compound; space group; functional; result; expt.
lithium manganese selenide LiMnSe2; P-6m2; r2SCAN meta-GGA; "mass density 4.20 g/cm3; signed distance to the hull of all other phases (positive above) 131 meV per atom; E_coh per atom 3.36 eV atom⁻¹; DOS at EF 0.35 per eV per atom"; -
MgHgPb intermetallic; F-43m; r2SCAN meta-GGA; "mass density 8.47 g/cm3; signed distance to the hull of all other phases (positive above) 203 meV per atom; E_coh per atom 1.61 eV atom⁻¹; DOS at EF 0.25 per eV per atom"; -
indium sulfide In2S3; P-3m1; optB86b-vdW; "mass density 4.42 g/cm3; signed distance to the hull of all other phases (positive above) 28 meV per atom"; In2S3 (β, I41/amd): density 4.613 g/cm³ (single crystal)
sodium zinc gallium oxide NaZn3GaO5; P1; r2SCAN meta-GGA; "mass density 5.00 g/cm3; signed distance to the hull of all other phases (positive above) 42 meV per atom; E_coh per atom 4.02 eV atom⁻¹"; -
strontium gallium germanide SrGa2Ge2; I4/mmm; r²SCAN+rVV10; "mass density 5.62 g/cm3; signed distance to the hull of all other phases (positive above) 119 meV per atom; E_coh per atom 3.55 eV atom⁻¹; DOS at EF 0.34 per eV per atom"; -
elpasolite Cs2KBiF6; -; r²SCAN+rVV10; "mass density 4.85 g/cm3; signed distance to the hull of all other phases (positive above) 6 meV per atom; E_coh per atom 3.93 eV atom⁻¹"; -
gold thallium germanide Au3TlGe; Amm2; r2SCAN meta-GGA; "mass density 12.90 g/cm3; E_coh per atom 3.27 eV atom⁻¹; DOS at EF 0.23 per eV per atom"; -
ThAu2Tl; Fm-3m; r2SCAN meta-GGA; "mass density 14.77 g/cm3; signed distance to the hull of all other phases (positive above) 20 meV per atom; E_coh per atom 4.28 eV atom⁻¹; DOS at EF 0.45 per eV per atom"; -
ordered CaAl2Te0.25Se3.75; P2; r2SCAN meta-GGA; "mass density 3.87 g/cm3; E_coh per atom 4.13 eV atom⁻¹"; -
Cs3Tl5 intermetallic; P4/mmm; r²SCAN+rVV10; "mass density 6.62 g/cm3; signed distance to the hull of all other phases (positive above) 71 meV per atom; E_coh per atom 1.89 eV atom⁻¹; DOS at EF 0.31 per eV per atom"; -
Sr3P14; P21/c; r²SCAN+rVV10; "mass density 2.95 g/cm3; signed distance to the hull of all other phases (positive above) 11 meV per atom; E_coh per atom 3.83 eV atom⁻¹"; -
Li2PdPt; P-6m2; r²SCAN+rVV10; "mass density 9.72 g/cm3; signed distance to the hull of all other phases (positive above) 1 meV per atom; E_coh per atom 3.94 eV atom⁻¹; DOS at EF 0.29 per eV per atom"; -
Y2PSe; P4/mmm; r2SCAN meta-GGA; "mass density 5.13 g/cm3; signed distance to the hull of all other phases (positive above) 42 meV per atom; E_coh per atom 5.54 eV atom⁻¹; DOS at EF 0.30 per eV per atom"; -
lithium iron selenide LiFeSe2; I-42d; r2SCAN meta-GGA; "mass density 3.98 g/cm3; E_coh per atom 3.62 eV atom⁻¹"; -
Zr; P63/mmc; r2SCAN meta-GGA; "mass density 6.46 g/cm3; signed distance to the hull of all other phases (positive above) 65 meV per atom; DOS at EF 1.31 per eV per atom"; Zr (hexagonal, P63/mmc): density 6.49 g/cm³
ZnSb2O4; P42/mbc; r²SCAN+rVV10; "mass density 5.82 g/cm3; signed distance to the hull of all other phases (positive above) -10 meV per atom; E_coh per atom 4.19 eV atom⁻¹"; -
ScZrZn2 intermetallic; Fm-3m; DFT (PBEsol); "mass density 6.20 g/cm3; DOS at EF 0.99 per eV per atom"; -
Sc2Ti2Si2H; I4/mmm; r²SCAN+rVV10; "mass density 3.71 g/cm3; signed distance to the hull of all other phases (positive above) 46 meV per atom; E_coh per atom 5.07 eV atom⁻¹; DOS at EF 0.77 per eV per atom"; -
ordered GaI0.5Cl3.5; C2; r²SCAN+D4; mass density 2.50 g/cm3; -
Cs2GeCl6; Fm-3m; r²SCAN+rVV10; "mass density 3.50 g/cm3; signed distance to the hull of all other phases (positive above) -62 meV per atom; E_coh per atom 3.24 eV atom⁻¹"; density 3.45 g/cm³ ((NH4)2PtCl6 type, single crystal)
ordered CaHf0.5Ti0.5N2; Pmm2; r²SCAN+rVV10; "mass density 5.24 g/cm3; signed distance to the hull of all other phases (positive above) 122 meV per atom; E_coh per atom 6.07 eV atom⁻¹"; -
Ba3In2Ge2; Immm; r2SCAN meta-GGA; "mass density 5.39 g/cm3; signed distance to the hull of all other phases (positive above) 32 meV per atom; E_coh per atom 3.33 eV atom⁻¹; DOS at EF 0.36 per eV per atom"; -
tantalum niobium sulfide TaNbS; P4/nmm; r²SCAN+rVV10; "mass density 10.03 g/cm3; E_coh per atom 6.85 eV atom⁻¹; DOS at EF 0.59 per eV per atom"; -
silver copper sulfide AgCu2S2; P-421m; DFT (PBEsol); "mass density 6.12 g/cm3; DOS at EF 0.93 per eV per atom"; -
yttrium cobalt boride YCo4B4; P42/nmc; r2SCAN meta-GGA; "mass density 7.07 g/cm3; signed distance to the hull of all other phases (positive above) 17 meV per atom; DOS at EF 0.36 per eV per atom"; -
CsCuO; Cmcm; r²SCAN+rVV10; "mass density 4.67 g/cm3; signed distance to the hull of all other phases (positive above) -48 meV per atom; E_coh per atom 3.68 eV atom⁻¹"; -
ordered In0.5Ga0.5S; R3m; r2SCAN meta-GGA; "mass density 4.14 g/cm3; signed distance to the hull of all other phases (positive above) 38 meV per atom; E_coh per atom 3.49 eV atom⁻¹"; -
scandium tantalum sulfide ScTaS4; I-4; r2SCAN meta-GGA; mass density 3.36 g/cm3; -
Ba(OH)I; P213; r2SCAN meta-GGA; "mass density 4.76 g/cm3; signed distance to the hull of all other phases (positive above) -68 meV per atom; E_coh per atom 4.19 eV atom⁻¹"; -
ScAg2Zn3 intermetallic; P4/mmm; r²SCAN+rVV10; "mass density 7.81 g/cm3; signed distance to the hull of all other phases (positive above) 85 meV per atom; E_coh per atom 2.75 eV atom⁻¹; DOS at EF 0.46 per eV per atom"; -
LaB3O6; C2/c; r²SCAN+rVV10; "mass density 4.25 g/cm3; signed distance to the hull of all other phases (positive above) 20 meV per atom; E_coh per atom 7.04 eV atom⁻¹"; density 4.18 g/cm³ (monoclinic, single crystal)
β-V2O5; -; r²SCAN+rVV10; "mass density 3.87 g/cm3; E_coh per atom 5.94 eV atom⁻¹"; "V2O5 (Pmmn): density 3.335 g/cm³; V2O5 (orthorhombic, Pmmn): cohesive energy 3802 kJ/mol, or 5.629 eV per atom (atomization energy at 0 K)"